First-principles data

1. Na3BeO3 (P21/c): HSE theoretical bandgap 2.29 eV
2. YIn2IO8 (Cmmm): r²SCAN theoretical bandgap 0.83 eV
3. CaCeCu2Si2 (P-3m1): r²SCAN theoretical bandgap 0.00 eV
4. MoO$_6$Sc$_2$V (#146): HSE theoretical bandgap 2.59 eV